Simulation summary

Task: estimate the PBE result for TiO2 (space group Fd-3m) (-0.8% uniaxial strain along [001]).
Answer: total energy per atom referenced to zero strain 0.196 meV atom⁻¹ and uniaxial tensile stress (negative in compression) -0.271 GPa

Task: estimate the HSE06 result for a freestanding sheet of InGaS2 (using the InGaSe2 cell parameters).
Answer: calculated lowest direct band-gap energy E_dir 2.280 eV

Task: estimate the PBEsol result for GaAlP2 (space group Cm).
Answer: atomic volume 20.3 Å3/atom

Q: What does r2SCAN give for YAuAl (space group F-43m)?
A: The mean density of states in a window of roughly ±0.2 eV centred on EF is 1.347 states/eV per atom and the mean Fermi speed is 2.190 10⁵ m/s.

Task: estimate the PET-OMAD-S (machine-learned potential) result for Hf2ZrTiN4 (space group Cmmm).
Answer: bulk modulus B 246 GPa

Task: estimate the PBE result for TiSi2C2Sn (space group P3m1).
Answer: magnetic moment 0.05 μB/atom

Q: What does PBEsol give for α-RhBi2 (-1.5% (001) biaxial strain)?
A: The mean density of states in a window of roughly ±0.4 eV centred on EF is 0.353 states/eV per atom, the total energy per atom referenced to zero strain is 6.393 meV atom⁻¹ and the average in-plane stress (σxx + σyy)/2 (tensile > 0) is -2.823 GPa.

Q: What does LAK give for Bi3InN4 (space group Pm-3m)?
A: The mean density of states in a window of roughly ±0.2 eV centred on EF is 0.142 states/eV per atom, the shear modulus (VRH average) is 72.20 GPa, the modulus of elasticity (Hill average) is 182.1 GPa, the elastic constant C11 is 231.9 GPa, the elastic constant C12 is 74.23 GPa and the elastic constant C44 is 68.08 GPa.

Q: What does PET-OMat-S (machine-learned potential) give for WMoN2 (space group P6_3/mmc)?
A: The shear modulus (VRH average) is 200.4 GPa, the modulus of elasticity (Hill average) is 510.9 GPa, the elastic constant C11 is 615.5 GPa, the elastic constant C12 is 267.2 GPa, the elastic constant C13 is 226.3 GPa and the elastic constant C33 is 738.1 GPa.

Task: estimate the revTPSS result for WMoSe2Te2 (space group P3m1).
Answer: calculated lowest direct band-gap energy E_dir 1.200 eV

Task: estimate the LDA (VWN) result for AlCo (space group P-6m2) (using the TiCo cell parameters).
Answer: magnetic moment 0.31 μB/atom

Task: estimate the MACE-MPA-0 (machine-learned potential) result for GaInAsSb (space group P3m1).
Answer: bulk modulus B 48 GPa